Simulation summary

La2NiZnS6 (R-3), at 2 GPa
functional: PBE
volume per atom: 19.5 A^3/atom

KSbO2S (No. 99)
functional: PBE
remark: doubtful
density of states within about 0.2 eV of the Fermi energy: 0.295 states/eV per atom

B2NP (No. 44)
functional: rVV10
ΔEf: -0.09 eV per atom

TiGe (No. 216), in the SnGe lattice
functional: PBE
remark: without LO-TO splitting
highest-frequency Γ mode without LO–TO splitting: 183 cm⁻¹